Computed values

bixbyite diindium trioxide, boron on the indium site, 24d Wyckoff site with 6 oxygen neighbors, average site–O distance 2.19 Å by r2SCAN (remark: this charge state isn't settled) -> Bader charge of the B atom in charge state +4 2.40 e
gaseous MoCp2(OH), name: bis(cyclopentadienyl)(hydroxo)molybdenum by G0W0@ωB97X-D3(BJ)//ωB97X-D3(BJ) (remark: not checked against measurements) -> vertical ionization energy from occupied level 19 (counted from the HOMO, degenerate levels as one) 18.3 eV, vertical ionization energy from occupied level 20 (counted from the HOMO, degenerate levels as one) 22.6 eV, vertical ionization energy from occupied level 21 (counted from the HOMO, degenerate levels as one) 26.8 eV, vertical ionization energy from occupied level 22 (counted from the HOMO, degenerate levels as one) 27.3 eV, vertical ionization energy from occupied level 23 (counted from the HOMO, degenerate levels as one) 27.6 eV, vertical ionization energy from occupied level 24 (counted from the HOMO, degenerate levels as one) 28.2 eV
gaseous ScF, name: scandium monofluoride by binary-encounter-Bethe (BEB) theory on Hartree-Fock orbitals with an ωB97M-V threshold (remark: not checked against measurements; its ionization threshold is unsure; spin-contaminated) -> total EI cross section (8 eV) 0.815 Å², total EI cross section (10 eV) 1.77 Å², total EI cross section (12 eV) 2.52 Å², total EI cross section (15 eV) 3.30 Å², total EI cross section (20 eV) 4.28 Å², total EI cross section (30 eV) 5.36 Å²
(110)-oriented ZnF2 surface, ligand transfer F* + SnCl4 → Cl* + SnFCl3, which hands Cl to a top Zn atom (originally bonded to 5 F), 1.65 nm² surface cell by r²SCAN+rVV10 (remark: this method missed its lab check on barriers; a higher saddle may lie on the way; the product has a lower form) -> Ea,overall (largest rise from any state to a later one, incl. desorption) 2.51 eV
gaseous Mg(OH)(dmap), name: (1-dimethylamino-2-propoxo)(hydroxo)magnesium by ωB97M-V//ωB97X-D3(BJ) -> O 2p character of the vertically ionized orbital 75 %, H 1s character of the vertically ionized orbital 13 %, C 2p character of the vertically ionized orbital 8 %, RMS radius of the orbital vacated by vertical ionization 1.4 Å
Si (Fd-3m), interstitial Ta at the perfect screw dislocation, Burgers vector 1/2⟨110⟩, line along ⟨110⟩, core structure: glide set, reconstructed with a double period, one defect per 15.4 Å of line by r2SCAN (remark: this method missed its lab check) -> defect–dislocation interaction energy at defect charge q = 0, with attraction counted as positive 1.25 eV, defect–dislocation interaction energy at defect charge q = +1, with attraction counted as positive 1.17 eV, defect–dislocation interaction energy at defect charge q = -1, with attraction counted as positive 1.45 eV
RuTi (Pm-3m), Y impurity, chemical-potential range limited by precipitation of the pure elements or by vacancies forming spontaneously, without other compounds as competing phases by optB86b-vdW on r²SCAN geometries (remark: the same calculation in r2SCAN missed its lab check; may not be converged with the cell's size; this route is in doubt) -> Ru-rich equilibrium activation enthalpy of diffusion via V_Ru, with its most stable site as the zero of energy 9.91 eV, activation energy for Ru-vacancy-mediated diffusion at equilibrium under Ti-rich conditions, referenced to the most stable site 5.32 eV
ordered ZnSe0.25S0.75 (P-43m), silicon on the sulfur site, alloy with ordered site occupancies by r²SCAN with HSE06 band edges (remark: a further charge may be stable) -> most positive thermodynamically stable charge state 4 e, lowest stable defect charge state -2 e